LAK ΔSCF on r2SCAN geometries run on am-InGaZnO4, O atom (neighbours Zn at 1.96 Å (which has 4 O), Ga at 2.03 Å (5 O), In at 2.13 Å (5 O), In at 2.29 Å (6 O); 2.71 Å from the defect) at an O vacancy (charge +2; the missing O was bonded to 1 In, 1 Ga and 2 Zn; nearest metals Zn at 2.2 Å, Zn at 2.4 Å, In at 2.4 Å, Ga at 3.0 Å and In at 3.6 Å) (remark: not checked against measurements; a learned potential made the glass; includes a lasting rearrangement of the glass; without the cell's charged background, about 0.2 eV higher per unit of positive charge) finished: E_B(O 1s) − ⟨E_B(O 1s, defect-free film)⟩ = 0.11 eV
PBEsol ΔSCF on HSE06 geometries run on amorphous Al2O3 on the (001) surface of bixbyite In2O3, O atom (bonded to 3 Al at 1.79 to 1.87 Å; 4.4 Å into the amorphous Al2O3 from the interface) in a stack (remark: atoms' shifts narrowly missed their lab check; one small model of the interface; includes this model's interface dipole) finished: core-level O 1s binding-energy shift (relative to the mean line inside the bixbyite In2O3) = 1.57 eV, initial-state part of the O 1s shift (relative to the mean line inside the bixbyite In2O3) = 0.19 eV, final-state (screening) part of the O 1s shift (relative to the mean line inside the bixbyite In2O3) = 1.38 eV